crystal & space group & method & calculated lowest direct bandgap [eV] \\
\hline
Mg$_2$HgSTe$_2$ & Imm2, #44 & DD-RSH-CAM & 2.144 \\
Hg$_2$Cd$_2$SeTe$_3$ & Amm2, #38 & hybrid DFT (HSE06) & 0.433 \\